Si₂Cl₆ adsorbate on a distorted, bare cubic TaN(100) slab (molecular adsorbate, areal density 0.65 nm⁻²) was studied in rev-vdW-DF2 (remark: partly dissociated, with a bond stretched by over 18%; the thin slab distorts; the surface is metastable, as it has a lower form), where its shortest Cl_ads–Ta_surf bond distance equals 2.50 angstrom.
AlMe2Cl adsorbed on amorphous Ta2O5 with 4.7 OH per nm² (molecular adsorbate, areal density 0.79 nm⁻²) was studied in r2SCAN+rVV10 (remark: one small patch, and a learned potential made the glass; the surface is metastable, as it has a lower form), where its shortest Cl_ads–Ta_surf bond distance equals 2.78 angstrom, its shortest Al_ads–O_surf bond distance equals 1.83 angstrom, its largest change in Al-Cl bond length on adsorption equals 0.162 angstrom and its largest change in Al-C bond length on adsorption equals 0.026 angstrom.